DFT results

Q: What does r2SCAN+U give for the (110) surface of Ni3(AsO4)2 [Cmce]?
A: The specific surface energy is 1.22 J/m2.

Q: What does r²SCAN give for Ti6Fe7Al16 [Fm-3m]?
A: The shear modulus is 84 GPa and the E-modulus is 205 GPa.

Task: estimate the r²SCAN result for RbCoH3 [P63/mmc].
Answer: mass density 3.59 g cm⁻³, E_hull (compound itself excluded from the hull) -14 meV/atom, cohesive energy of the solid 2.72 eV atom⁻¹ and D(EF) 0.05 per eV per atom

Task: estimate the r²SCAN result for Ti₃WC₄ [I4/mmm].
Answer: mean atomic volume 10.1 A^3/atom